DFT results

formula; space group; functional; average W-site bond length (13 nearest neighbors) [Å]
MoWGe2; P21; r2SCAN meta-GGA; 2.845